freestanding GeO2 thin film with (110) surfaces and 2 cation layers derived from the orthorhombic α-PbO2-type structure (Pbcn), indices in the a, b, c = 4.3, 5.3, 4.8 Å setting, adsorbate-free; r2SCAN+rVV10 (remark: not checked against measurements); surface stress σs parallel to the 4.77 Å side of the cell (+ tensile, − compressive): -2.80 N/m; transverse surface stress (90° to the 4.77 Å cell axis, tensile > 0): -1.73 N/m; absolute shear surface stress along the 4.77 Å lattice vector: 0.00 N/m